With r²SCAN, we obtain for Ta at the coincidence interface of Rh(111) with bcc Ta(110) (substituting on the most compressed Rh site, one solute atom per 0.75 nm², matched at 6:5 surface cells, rotated by 19.5°, Ta strained by -0.4% and -2.4%) (remark: not checked against measurements; an idealized interface, with no sites tried inside the Ta) a segregation energy from a substitutional site in bulk Rh (negative if bound) of 0.15 eV.

Calculations on an In atom (bonded to 5 O; 3.57 Å from the defect) at interstitial H (charge -1; as H on metal; nearest metals In at 1.8 Å, In at 3.0 Å, Ga at 3.1 Å, Ga at 3.2 Å and Ga at 3.2 Å) in amorphous In-Ga-Zn oxide (In:Ga:Zn = 1:4:1) with r²SCAN (remark: such values missed their lab check, which had only other elements; a learned potential made the glass; usually not the lowest form at this charge; includes a lasting rearrangement of the glass) yield a quadrupole coupling C_Q of ¹¹⁵In of 233 MHz and a field-gradient asymmetry η of 0.70.

Calculations on Mg incorporated on the Al sublattice (Mg_{Al}) in theta-Al2O3 (charge 0, spin 1/2, on the Al site with 6 O at a mean 1.93 Å, about C1 symmetry, nucleus: Al with 4 O at 1.73 to 1.83 Å, 1.83 Å from the atom with the most spin) with r2SCAN on HSE06 geometries (remark: HSE06, which gave the structure, may spread the hole too far) yield a quadrupole coupling eQVzz/h of ²⁷Al of 8.63 MHz and a net spin on the atom (in its Voronoi cell) of -0.005 electrons.

Calculations on Zr(OH)4(H2O)2 + C4H7NO4 = Zr(C4H5NO4)(OH)2(H2O)2 + 2 H2O (aqueous) (ligand, in any protonation state: L-aspartate) with LC-ωPBE-D3(BJ)/SMD//B3LYP-D4 with no outer waters (remark: not checked against measurements, and ωB97M-V/SMD's mean absolute error on binding constants is 9.3 log units) yield a log10 of the equilibrium constant at 25 °C of 9.1.

With r2SCAN ΔSCF, we obtain for a Ga atom (neighbours O at 1.82, 1.82, 1.89 and 1.89 Å; nearest metal In at 3.14 Å; 2.32 Å from the defect) at interstitial H (charge +1; as a hydroxyl; nearest metals Ga at 2.3 Å, In at 2.4 Å, Ga at 2.6 Å, In at 3.0 Å and In at 3.4 Å) in amorphous indium-gallium oxide (2:1 In:Ga) (remark: not checked against measurements; a learned potential made the glass; without the cell's charged background, about 0.2 eV higher per unit of positive charge) a core-level Ga 2p binding-energy shift (relative to its element's mean in the defect-free film) of 0.12 eV.

With HSE06, we obtain for a regular Si-O bond near the interface of amorphous La2O3 on amorphous SiO2 (2.7 Å into the amorphous SiO2 from interface 1, total charge 0, reaction: among the atoms of Si-O + HF, a step that breaks La-F, La-O, La-O, La-O, La-F, O-Si and O-H and forms La-O, La-O, La-O, La-O, La-H, O-H and Si-F) (remark: one path at one site in one model; a more direct path may be much lower; may include a change elsewhere in the stack; the top is that of the reactants' approach, before the bond breaks; not checked against measurements) a forward barrier of 0.91 eV and a reverse barrier of 0.44 eV.

Calculations on the Cr interstitial (Cr_{i}) in Al4AsSb3 (P-43m, no. 215) (ordered alloy) with HSE06 (remark: a lower state may be missing; a charge may not be stable; a further charge may be stable; this method missed its lab check) yield a highest stable charge of 2 e.

With r2SCAN ΔSCF on r2SCAN+rVV10 geometries, we obtain for an O atom (bonded to H and Si, and to Ir of the surface) of intact adsorbed SiMe3(OH) on clean Ir(111) (at a coverage of 0.98/nm²) (remark: not checked against measurements) a core-level O 1s binding-energy shift (relative to O bonded to H and Si in gaseous SiMe3(OH), after adding the adsorbate-free surface's work function) of -0.40 eV, an initial-state part of the O 1s shift (relative to O bonded to H and Si in gaseous SiMe3(OH), after adding the adsorbate-free surface's work function) of 2.61 eV and a final-state (screening) part of the O 1s shift (relative to O bonded to H and Si in gaseous SiMe3(OH), after adding the adsorbate-free surface's work function) of -3.01 eV.

With HSE06 on r2SCAN geometries, we obtain for Si-site Mo at a full 60° dislocation in Si (Fd-3m, no. 227) (Burgers vector 1/2⟨110⟩, line along ⟨110⟩, glide plane (111), core structure: glide set, with a 5/7 ring and its core atoms paired along the line, one defect per 15.4 Å of line) (remark: the same calculation in r2SCAN missed its lab check) a binding energy to the dislocation (positive if they attract, charge 0) of 1.04 eV.

With rev-vdW-DF2//r2SCAN+rVV10, we obtain for the etch reaction SnF4(s) + 4 H2O(g) → Sn(OH)4(g) + 4 HF(g) of periodic bulk crystal of SnF4 (I4/mmm) (remark: only r2SCAN+rVV10 has a lab check's verdict) an overall reaction energy per atom removed of 2.50 eV.

Calculations on an O atom (bonded to 2 In, 1 Ga and 1 Zn; 3.89 Å from the defect) at interstitial H (charge -1; as a hydroxyl; nearest metals Ga at 2.3 Å, Ga at 2.5 Å, In at 2.6 Å, In at 3.1 Å and In at 3.2 Å) in non-crystalline In–Ga–Zn oxide with [In]:[Ga]:[Zn] = 3:2:1 with HSE06 on r2SCAN geometries (remark: such values missed their lab check; a learned potential made the glass; metals trap two of the electrons, and in HSE06 such forms are almost never as stable as charge +1; includes a lasting rearrangement of the glass) yield a quadrupole coupling C_Q of ¹⁷O of -3.52 MHz.

Calculations on the band of the O-H stretch of OH bonded to Si (one mode per cell) at the reacting site after the step O-MoOCl3* + H2S → O-MoOCl2(SH)* + HCl (earlier: MoOCl4 binds at O-H and loses Cl as HCl) on α-cristobalite SiO2(101) surface with 4.9 single silanol groups per nm² (cell covering 1.6 square nanometres) with rev-vdW-DF2 (remark: the product may have lower forms) yield a mean length of the stretching bonds of 0.972 Å.

Calculations on interstitial Os in TiSi (Pnma) with r²SCAN (remark: not checked against measurements) yield a solution energy (against bulk Os) of 4.22 eV.

With r2SCAN+rVV10, we obtain for the reaction Zn(dmae)* + F* + Hdmae(g) → Zn(dmae)2* + HF(g) (dmae = 2-dimethylaminoethoxide) at a top Zn atom (originally bonded to 5 F) on ZnF2 (110) (simulation cell with a 1.65 nm² cross-section parallel to the surface) (remark: not checked against measurements; a state may be metastable) a reaction energy of the ligand's uptake of -0.65 eV.

Calculations on a B atom (bonded to 3 Cl, and to O of the surface) of intact adsorbed BCl3 on hydroxylated wurtzite ZnO(0001), with 5.6 bridging OH per nm² (coverage 0.92 per nm²) with HSE06 ΔSCF on r2SCAN+rVV10 geometries (remark: its lab check passed, but had no case like this; the slab has an unscreened polarization field; the slab's own field lowers the top's lines by roughly 0.2 eV against the substrate's; at best metastable, as a reacted form is lower; a bond of the surface opens) yield a core-level B 1s binding energy (from the vacuum level of the adsorbate-free surface, calibrated to one measured line) of 195.33 eV.

Calculations on an O vacancy with one H 2.9 Å away (charge 0; as H on metal; the missing O was bonded to 3 Ga; the metals nearest to the vacant site are Ga at 1.4 Å, Ga at 1.8 Å, Ga at 2.6 Å, Ga at 3.4 Å and Ga at 3.5 Å) in Ga2O3 (amorphous) with HSE06 on r2SCAN geometries (remark: not checked against measurements; a learned potential made the glass; this form is never the stable one in HSE06) yield a standard deviation of the whole ESR pattern from In, Ga and H hyperfine splittings of 88.7 mT, a standard deviation of the whole ESR pattern from In, Ga and H hyperfine splittings (without the nucleus that adds most) of 14.2 mT and a participation ratio of the spin (as a share of a cell of about 180 atoms) of 0.031.

Calculations on interstitial Rh in beta-Si3N4 (P63/m) (charge -2, spin 1/2, about C3h symmetry, nucleus: N with 3 Si at 1.73 to 1.74 Å, 5.43 Å from the atom with the most spin, mean of 6 alike) with r2SCAN on HSE06 geometries (remark: this charge is never the stable one) yield a quadrupole coupling eQVzz/h of ¹⁴N of -2.38 MHz and a net spin on the atom (in its Voronoi cell) of 0.002 electrons.

Calculations on the recoil ejection of TiO from the surface of initially bare TiN(100), with N replaced by 2 O at 8.4 per nm² (E_kick = 12.57 eV away from the surface along its normal, on TiO as a whole incl. bridging ligands, single run, 1 Ti-N, 3 Ti-O and 2 O-Ti anchoring bonds, Ti 2.55 Å below the topmost atom, 0.71 nm² cell, 0 K) with r2SCAN molecular dynamics yield a rise of the TiO (at 8.77 fs) of 0.53 Å, a rise of the TiO (at 18.26 fs) of 1.05 Å, a rise of the TiO (at 28.79 fs) of 1.57 Å, a rise of the TiO (at 41.56 fs) of 2.08 Å, a rise of the TiO (at 54.63 fs) of 2.51 Å and a rise of the TiO (at 74.28 fs) of 3.02 Å.

Calculations on C migration by the vacancy mechanism in ZrSiO4 (I41/amd) (path: the lowest for long-range travel, on O's site, paired with a vacancy of O, charge -2) with r²SCAN (remark: not checked against measurements) yield a migration barrier of 4.00 eV, a migration volume (positive if pressure raises the barrier) of -10.6 Å³, a slope of the migration barrier with tensile biaxial strain in the (001) plane of 363 meV/% and a slope of the migration barrier with tensile strain under uniaxial stress along [100] of 174 meV/%.

Calculations on the step H2O* → OH* + H* on hfac-precovered Rh(111) (1.3 hfac/nm²) (1.57 nm² cell, hfac: hexafluoroacetylacetonate) with optB88-vdW//rev-vdW-DF2 (remark: the same calculation in rev-vdW-DF2 missed its lab check on clean surfaces' barriers; the clean surface's cell may differ in width) yield an energy of the transition state less that on the clean surface, both relative to the gas of -0.19 eV.

With RPBE, we obtain for a missing O atom near the interface of SiO2 with 4H-SiC(11-20) (1.2 Å into the amorphous SiO2 from interface 1, total charge 0, reaction: Si-Si + H2 → Si-H + H-Si) (remark: one path at one site in one model; not checked against measurements) a forward barrier of 1.52 eV, a reverse barrier of 2.10 eV and a reaction energy (final less initial state) of -0.58 eV.

Calculations on Al[CH3C(NCH3)2](CH3)2 adsorbed at the Al-terminated (10-11) facet of Ni2Al3 (Me-amd: N,N'-dimethylacetamidinate) with detailed balance with unit sticking on rev-vdW-DF2 (remark: this method missed its lab check on binding energies) yield a log10 of the desorption rate constant in s⁻¹ (200 °C) of -2.3, a log10 of the desorption rate constant in s⁻¹ (300 °C) of 1.9 and a log10 of the desorption rate constant in s⁻¹ (400 °C) of 4.7.

Calculations on the reactant complex of the gas-phase oxidative addition CuI + H2O → CuH(OH)I (singlet) with ωB97X-D3(BJ) yield a O-H distance (bond that the reaction breaks) of 0.97 Å, a O-H Mayer bond order (bond that the reaction breaks) of 0.96, a Cu-O distance (bond that the reaction forms) of 1.99 Å, a Cu-O Mayer bond order (bond that the reaction forms) of 0.36, a Cu-H distance (bond that the reaction forms) of 2.56 Å and a Cu-H Mayer bond order (bond that the reaction forms) of 0.00.

Calculations on Ag diffusion along the Cu(111)/Ru(0001) coincidence interface (13:12 lattice match, 16.1° rotation, strains of -2.7% and -2.7% in Ru) with PBEsol (remark: the same calculation in r2SCAN missed its lab check; an idealized interface) yield a segregation energy from its most stable site in bulk Cu (negative if bound) of -0.04 eV.

Calculations on GaAlAs2 (P-4m2) with Zn on 6.25% of the Ga sites (6.8×10²⁰ cm⁻³) (ordered alloy, periodic array of neutral dopants, at the undoped r2SCAN lattice, no spin-orbit coupling) with r²SCAN (remark: not checked against measurements) yield a Fermi level below the valence band edge of 0.180 eV and a Fermi level below the conduction band edge of 1.624 eV.

Calculations on the recoil ejection of CuBr from the surface of Br-modified Cu(111) (4.6 Br nm⁻² added to the bare surface) (CuBr incl. shared ligands, outward surface-normal recoil of 5.127 eV (one trajectory), 9 Cu-Cu and 2 Br-Cu surface bonds, Cu 2.02 Å below the top atom, 0.66 nm² cell, 0 K) with r2SCAN molecular dynamics yield a magnetic moment within the CuBr's atomic spheres (at 22.05 fs) of 0.00 μB, a magnetic moment within the CuBr's atomic spheres (at 43.8 fs) of 0.00 μB, a magnetic moment within the CuBr's atomic spheres (at 66.62 fs) of 0.00 μB, a magnetic moment within the CuBr's atomic spheres (at 93.24 fs) of 0.00 μB, a magnetic moment within the CuBr's atomic spheres (at 128.9 fs) of 0.00 μB and a magnetic moment within the CuBr's atomic spheres (at 168.9 fs) of 0.00 μB.

Calculations on a Cl atom (bonded to Si; accepting an H bond from N; one of 2 alike) of intact adsorbed SiH2Cl2 on AlN (10-10) face with all top aluminum sites singly occupied by OH and all top nitrogen sites singly occupied by hydrogen (at a coverage of 1.08/nm²) with r2SCAN ΔSCF on r2SCAN+rVV10 geometries (remark: not checked against measurements; the surface is metastable, as it has a lower form) yield a core-level Cl 2p3/2 binding-energy shift (relative to Cl bonded to Si in gaseous SiH2Cl2) of -3.30 eV, an initial-state part of the Cl 2p3/2 shift (relative to Cl bonded to Si in gaseous SiH2Cl2) of -1.91 eV and a final-state (screening) part of the Cl 2p3/2 shift (relative to Cl bonded to Si in gaseous SiH2Cl2) of -1.39 eV.

Calculations on perovskite BaZrO3:In,Ta (1 In_Zr + 1 Ta_Zr per 8 f.u.) (stress-free P-1 structure, most stable ordering found, pseudocubic frame with a ≤ b ≤ c) with PBEsol (remark: not checked against measurements; its symmetry isn't settled) yield a lattice constant a of 4.160 Å, a lattice constant b of 4.173 Å, a lattice constant c of 4.174 Å, a volume per formula unit of 72.45 Å³, a mean bond angle at the anions that join octahedra of 172.9 degrees and a largest deviation of a cell angle from 90° of 0.1 degrees.

With HSE06, we obtain for Zn incorporated on the Ti sublattice (Zn_{Ti}) in rutile (O2Ti) (charge -1, spin 1/2, about Cs symmetry, nucleus: O with 3 Ti at 1.93 to 2.00 Å, 2.72 Å from the atom with the most spin, mean of 2 alike) (remark: this charge is never the stable one) an isotropic ¹⁷O hyperfine coupling a of -7.70 MHz, an axial ¹⁷O hyperfine coupling b (A∥ = a + 2b) of -5.40 MHz, a quadrupole coupling eQVzz/h of ¹⁷O of 1.88 MHz, a field-gradient asymmetry η of 0.83, a net spin on the atom (in its Voronoi cell) of 0.030 electrons and a net s spin on the atom (in its PAW sphere) of 0.001 electrons.

With rev-vdW-DF2, we obtain for solid Hf(hmds)2(NMe2)Cl (hypothetical P21/c molecular crystal with 8 formula units in the primitive cell, packing taken from the Zr analog) a mean Hf-Cl bond length of 2.404 Å, a mean Hf-N bond length of 2.040 Å, a shortest intermolecular H-H contact of 2.14 Å, a shortest intermolecular Cl-H contact of 2.81 Å and a shortest intermolecular C-C contact of 3.40 Å.

Calculations on the aqueous cleavage of the Hf-N bond of HfF3-NHHf(OH)3 (a cluster model of the oxidised surface of a nitride of Hf) by OH⁻ (3 further explicit waters, etchant at 1 mol/L, hydrolysis) with B3LYP-D4/C-PCM (remark: this method missed its lab check; the metal has fewer neighbors than in many solids, so may react far more easily than its film; the metal may hold too few waters; ωB97M-V's barriers on metals are below measured ones; forms with a further bridge, which can be much lower, were left out) yield a Gibbs energy rise at 25 °C (between the two points that set ωB97M-V's barrier) of 81.0 kJ/mol.

Calculations on a B-site vacancy adjacent to the H interstitial (V_{B}–H_{i}) in zincblende BN (charge +1, spin 3/2, about C3v symmetry, nucleus: N with 4 B at 1.57 Å, 2.41 Å from the atom with the most spin, mean of 3 alike) with HSE06 (remark: a state with opposed spins is lower; not HSE06's ground state) yield a principal ¹⁴N hyperfine value (smallest in size) of 1.29 MHz, a principal ¹⁴N hyperfine value (middle in size) of 1.32 MHz, a principal ¹⁴N hyperfine value (largest in size) of 5.25 MHz and a core-polarization part of the isotropic ¹⁴N hyperfine coupling of -1.22 MHz.